Computed values

At the rev-vdW-DF2//r2SCAN+rVV10 level, the reaction C4H12NSi* + NH3 → C4H14N2Si + H* at a full inhibitor layer of bis(dimethylamino)dimethylsilane (bound by SiMe2(NMe2)2 → SiC4H12N* + C2H6N*; 1.3 per nm²) on bare TaN(100), cubic phase, distorted (cell footprint 1.54 nm²) (remark: r2SCAN+rVV10 missed its lab check on layers' densities and losses; a structure isn't fully relaxed; its electronic state is in doubt; the ideal slab's distortion is peculiar to this cell) shows a ΔEr for non-interacting reactants going to non-interacting products of 1.20 eV.
At the optB88-vdW//r2SCAN+rVV10 level, the reaction [C4H9S]* + ZnEt2 → Et* + [C4H9S]ZnEt (ZnEt2 = diethylzinc) at a full inhibitor layer of butanethiol (bound by BuSH → C4H9S* + ½ H2; 5.6 per nm²) on TiN (100), bare (cell footprint 1.78 nm²) (remark: not checked against measurements; in the adsorbed product the ligand only bridges to the surface; the reference layer relaxed to a lower form) shows a reaction energy from the separated reactants to the adsorbed products of 1.26 eV.
At the optB88-vdW//r2SCAN+rVV10 level, the reaction Ru(acac)2(CO)2 → Ru(acac)2(CO)* + CO* (Ru(acac)2(CO)2 = bis(acetylacetonato)dicarbonylruthenium) at a full inhibitor layer of acetic acid (bound by AcOH → C2H3O2* + ½ H2; 7.6 per nm²), less one molecule per cell, on clean (0001) facet of Ru (cell footprint 1.57 nm²) (remark: not checked against measurements; the inhibitors move aside, over an unknown barrier) shows a reaction energy from the separated reactants to the adsorbed products of 0.72 eV.
According to optB88-vdW//r2SCAN+rVV10, the reaction Ru(PhEt)* + H2 → RuH(PhEt·H)* on amorphous MoO3 with 4.1 OH per nm² (a model of molybdenum's native oxide), carrying the product of Ru(PhEt)(Et-chd) → Ru(PhEt)* + Et-chd (cell footprint 1.46 nm²) (remark: not checked against measurements; one patch of a glass that a learned potential made; the precursor's own reaction is doubtful) has a reaction energy from the separated reactants to the adsorbed products of 0.03 eV.
According to HSE06-D3(BJ)//r2SCAN+rVV10, the reaction O-H* + HfCp(NMe2)3 → O-Hf(C5H5)(NMe2)2* + HNMe2 (HfCp(NMe2)3 = (cyclopentadienyl)tris(dimethylamido)hafnium) at a full inhibitor layer of 1-octanethiol (bound by OctSH + OH* → C8H17S* + H2O; 4.2 per nm²), less one molecule per cell, on amorphous HfO2 with 6.7 OH per nm² (1.19 nm² cell) (remark: not checked against measurements; a spectator ligand has slipped on or left its metal; a surface atom is drawn up, over an unknown barrier; one patch of a glass that a learned potential made) has a reaction energy from the separated reactants to the adsorbed products of 0.84 eV.
According to ωB97M-V//r2SCAN+rVV10, the reaction Ru(EtCp)* + H2 → RuH* + EtCpH on amorphous Al2O3 with 7.2 OH per nm², carrying the product of O-H* + Ru(EtCp)(NC4H4) → O-Ru(EtCp)* + pyrrole (1.11 nm² cell) (remark: not checked against measurements; one patch of a glass that a learned potential made; the precursor's own reaction is doubtful; the reference surface relaxed to a lower form; the slab has a lower form) has a ΔEr for non-interacting reactants going to non-interacting products of 3.50 eV and a ΔE_rxn (separated reactants → separated products, surface annealed) of 3.05 eV.
According to rev-vdW-DF2//r2SCAN+rVV10, the reaction [C6H6N]* + HfCl4 → Cl* + [C6H6N]HfCl3 at a full inhibitor layer of aniline (bound by aniline + OH* → C6H6N* + H2O; 4.9 per nm²), less one molecule per cell, on hydroxylated (0001) surface of wurtzite ZnO with 5.6 bridging OH groups per nm² (cell footprint 1.44 nm²) (remark: not checked against measurements; in the adsorbed product the ligand only bridges to the surface; the polar slab has an unscreened field) has a reaction energy from the separated reactants to the adsorbed products of 0.20 eV.
According to optB88-vdW//r2SCAN+rVV10, the reaction F* + Hf(NEtMe)4 → NEtMe* + HfF(NEtMe)3 (Hf(NEtMe)4 = tetrakis(ethylmethylamido)hafnium) on non-crystalline SiO₂ with an areal fluorine density of 4.1 atoms nm⁻² (cell footprint 1.45 nm²) (remark: not checked against measurements; one patch of a glass that a learned potential made; the slab has a lower form) has a reaction energy from the separated reactants to the adsorbed products of -1.53 eV, a ΔEr for non-interacting reactants going to non-interacting products of -0.74 eV and a desorption energy of the gaseous by-product of 0.79 eV.
At the optB88-vdW//r2SCAN+rVV10 level, the reaction Si-H* + RuO4 → Si-(RuO4·H)* on Si(100)-(2×1), with one NH2 and one H on each dimer, and every NH2 on the same side of the row (1.18 nm² cell) (remark: not checked against measurements) shows an annealed-surface reaction energy, separated reactants to adsorbed products of -4.01 eV.
At the RPBE//r2SCAN+rVV10 level, the reaction CH3S* + H2O → MeSH + OH* at a full inhibitor layer of methanethiol (bound by MeSH → CH3S* + ½ H2; 8.1 per nm²) on clean (110) facet of W (cell footprint 1.48 nm²) (remark: r2SCAN+rVV10 missed its lab check on layers' densities and losses; other bonds change too; the gaseous product is hardly bound there) shows a reaction energy from the separated reactants to the adsorbed products of 1.96 eV.
At the optB88-vdW//r2SCAN+rVV10 level, the reaction Ta(NtBu)(NMe2)3 → C10H26N4Ta* + H* (by C-H scission; Ta(NtBu)(NMe2)3 = (tert-butylimido)tris(dimethylamido)tantalum) at a full inhibitor layer of butanethiol (bound by BuSH → C4H9S* + ½ H2; 6.1 per nm²), less one molecule per cell, on clean (111) facet of Cu (cell footprint 1.48 nm²) (remark: not checked against measurements; a product has no bond to the surface, and might desorb; a surface atom is drawn up, over an unknown barrier) shows a reaction energy from the separated reactants to the adsorbed products of 0.65 eV.
At the optB88-vdW//r2SCAN+rVV10 level, the reaction ZnEt2 → C4H9Zn* + H* (by C-H scission; ZnEt2 = diethylzinc) at a full inhibitor layer of butanethiol (bound by BuSH → C4H9S* + ½ H2; 5.9 per nm²), less one molecule per cell, on clean (110) facet of Mo (cell footprint 1.54 nm²) (remark: not checked against measurements; other bonds change too) shows a reaction energy from the separated reactants to the adsorbed products of -1.34 eV.
According to optB88-vdW//r2SCAN+rVV10, the reaction O-H* + Mo(PhEt)2 → O-Mo(PhEt)(PhEt·H)* (Mo(PhEt)2 = bis(ethylbenzene)molybdenum) on beta-Si₃N₄ (0001) with 6.0 OH and 6.0 NH groups per nm² (cell footprint 1.50 nm²) (remark: not checked against measurements; the slab has a lower form) has a reaction energy from the separated reactants to the adsorbed products of -0.60 eV.
According to HSE06-D3(BJ)//r2SCAN+rVV10, the reaction Mo(PhEt)* + H2 → Mo(H2)* + PhEt (with the co-reactant's H-H bond parted) on hydroxylated monoclinic ZrO2(-111), with 4.5 bridging OH per nm², carrying the product of Mo(PhEt)2 → Mo(PhEt)* + PhEt (cell footprint 1.33 nm²) (remark: not checked against measurements; the precursor's own reaction is doubtful) has a ΔEr for non-interacting reactants going to non-interacting products of 1.65 eV and a ΔE_rxn (separated reactants → separated products, surface annealed) of 1.62 eV.
At the rev-vdW-DF2//r2SCAN+rVV10 level, the reaction HfCp(NMe2)3 → C11H22HfN3* + H* (by C-H scission; HfCp(NMe2)3 = (cyclopentadienyl)tris(dimethylamido)hafnium) on clean NiSi(010) facet (space group No. 62 in the Pnma setting, shortest lattice vector b) (cell footprint 1.13 nm²) (remark: not checked against measurements; the slab has a lower form) shows a reaction energy from the separated reactants to the adsorbed products of -1.09 eV.
At the optB88-vdW//r2SCAN+rVV10 level, the reaction MoO2(acac)2 → MoO2(acac)* + acac* (MoO2(acac)2 = bis(acetylacetonato)dioxomolybdenum) on clean (111) facet of Pt (cell footprint 1.67 nm²) (remark: not checked against measurements; a structure isn't fully relaxed; its electronic state is in doubt) shows a reaction energy from the separated reactants to the adsorbed products of -1.55 eV.
At the optB88-vdW//r2SCAN+rVV10 level, the reaction O-[C3H9Si]* + HfCl4 → O-HfCl3* + [C3H9Si]Cl at a full inhibitor layer of (dimethylamino)trimethylsilane (bound by SiMe3(NMe2) + H* → SiC3H9* + C2H7N; 3.3 per nm²) on Si₀.₅Ge₀.₅(100) surface in which each Si–Ge dimer has OH on Si and H on Ge, with the OH alternating between the two sides of the row (cell footprint 1.22 nm²) (remark: not checked against measurements; one random arrangement of the alloy) shows a reaction energy from the separated reactants to the adsorbed products of 1.77 eV and a ΔEr for non-interacting reactants going to non-interacting products of 0.10 eV.
At the r2SCAN+rVV10 level, the reaction Si-H* + Hf(OtBu)4 → Si-OtBu* + HfH(OtBu)3 (Hf(OtBu)4 = tetrakis(tert-butoxo)hafnium) on 4H-SiC(0001), with one H on each top Si atom (1.56 nm² cell) (remark: not checked against measurements; on the hexagonally stacked one of this polytype's two terraces) shows a reaction energy from the separated reactants to the adsorbed products of 0.06 eV, a ΔEr for non-interacting reactants going to non-interacting products of 0.70 eV and a desorption energy of the gaseous by-product of 0.64 eV.
According to RPBE//r2SCAN+rVV10, the reaction Ru(EtCp)(dmpd) → Ru(EtCp)* + dmpd* (Ru(EtCp)(dmpd) = (2,4-dimethylpentadienyl)(ethylcyclopentadienyl)ruthenium) on clean (0001) facet of Co (cell footprint 0.84 nm²) (remark: not checked against measurements) has a reaction energy from the separated reactants to the adsorbed products of 1.10 eV.
According to rev-vdW-DF2//r2SCAN+rVV10, the reaction O-H* + HfCl4 → O-HfCl3* + HCl at a full inhibitor layer of 3-hexyne (bound by hexyne + H* → C6H11*; 2.8 per nm²), less one molecule per cell, on wurtzite CoO(0001) with 5.7 bridging OH per nm² (a model of cobalt's native oxide) (1.40 nm² cell) (remark: not checked against measurements; this method nearly closes the oxide's gap) has a ΔEr for non-interacting reactants going to non-interacting products of -1.47 eV.
At the HSE06-D3(BJ)//r2SCAN+rVV10 level, the reaction O-H* + HfCl4 → O-HfCl3* + HCl on hydroxylated rutile SnO2(110), with 4.7 terminal OH and 4.7 bridging OH per nm² (1.29 nm² cell) (remark: not checked against measurements; sensitive to the slab's thickness) shows a reaction energy from the separated reactants to the adsorbed products of -1.42 eV, a ΔEr for non-interacting reactants going to non-interacting products of -1.00 eV and a desorption energy of the gaseous by-product of 0.41 eV.
According to RPBE//r2SCAN+rVV10, the reaction O-H* + Ru(acac)3 → O-Ru(acac)2* + Hacac (Ru(acac)3 = tris(acetylacetonato)ruthenium) on disordered RuO2 layer on Ru(0001), with 3.8 OH per nm² (a model of ruthenium's native oxide) (1.57 nm² cell) (remark: not checked against measurements; its electronic state is in doubt; one patch of a glass that a learned potential made) has a reaction energy from the separated reactants to the adsorbed products of 1.41 eV, a ΔEr for non-interacting reactants going to non-interacting products of 1.16 eV, a ΔE_rxn (separated reactants → separated products, surface annealed) of 0.25 eV and a desorption energy of the gaseous by-product of -0.26 eV.
According to optB88-vdW//r2SCAN+rVV10, the reaction MoO2Br* + H2 → (MoO2Br·H2)* (with its H-H bond parted) on a-WO₃ (4.1 OH nm⁻²), modelling the native oxide of tungsten, bearing the surface product of O-H* + MoO₂Br₂ → O-MoO₂Br* + HBr (cell footprint 1.46 nm²) (remark: not checked against measurements; one patch of a glass that a learned potential made; the path was followed in a higher electronic state) has a reaction energy from the separated reactants to the adsorbed products of 0.05 eV.
According to r2SCAN+rVV10, the reaction Ru(EtCp)2 → Ru(EtCp)* + EtCp* (Ru(EtCp)2 = bis(ethylcyclopentadienyl)ruthenium) on bare TiC(100) (1.21 nm² cell) (remark: not checked against measurements) has an annealed-surface reaction energy, separated reactants to adsorbed products of -0.59 eV.